DFT results

Crystal, Space group, System, Theory, Result, expt.
BeGaAsTe, "P1, no. 1", "gap: HSE06, wavelength: 589, thickness: 500", "r2SCAN with independent particles and HSE06's gap, at 589 nm", n at 589 nm (for ħω < direct Eg) 3.29; birefringence at 589 nm (if below the direct band gap) 0.066, -
(NS2Cl2)(BCl4), Cm, -, r2SCAN+D4, formation energy per atom -0.5 eV per atom, -
potassium sodium chromium oxide (K2NaCrO4), "I-4, no. 82", -, r2SCAN+U, maximum local magnetic moment 0.77 μ_B; μ0M 0.00 T; min(E_non-FM) − EFM -1 meV per magnetic atom, -
SrRh3Cd2, P6/mmm, -, r2SCAN meta-GGA, formation energy per atom -0.2 eV per atom, -
calcium yttrium manganese oxide (Ca3Y2Mn4O11), "P1, no. 1", -, r2SCAN+U, cell volume per atom 14 A^3/atom, -
CsTaS3, Cmc21, -, r2SCAN meta-GGA, density 4.40 g/cm^3; cohesive energy (E_coh) 4.87 eV per atom, -
Y3AsTe2Cl2, "Cmmm, no. 65", -, r2SCAN meta-GGA, density 4.48 g/cm^3; energy above the lowest-energy combination of other phases 42 meV atom⁻¹; cohesive energy (E_coh) 4.79 eV per atom, -
KSi2, P63/mmc, -, r2SCAN meta-GGA, density 2.08 g/cm^3; energy above the lowest-energy combination of other phases 84 meV atom⁻¹; cohesive energy (E_coh) 3.41 eV per atom; D(EF) 0.32 per eV per atom, -
barium chromium osmium oxide (Ba2CrOsO6), "P6_3mc, no. 186", -, r2SCAN+U, density 7.53 g/cm^3, -
fcc RuH, -, -, DFT (PBE), formation energy per atom 0.1 eV per atom, -
intermetallic FeNiPt2, "I4/mmm, no. 139", -, r2SCAN with spin-orbit coupling in second variation, orbital moment mL of the most magnetic atom calculated with r²SCAN 0.072 μ_B, -
TlIO3, "R3m, no. 160", -, r2SCANh, calculated lowest direct bandgap 3.88 eV; bandgap calculated with spin–orbit coupling (SOC) 3.67 eV; density 6.79 g/cm^3; energy above the lowest-energy combination of other phases -6 meV atom⁻¹, density = 6.8 g/cm³ (trigonal)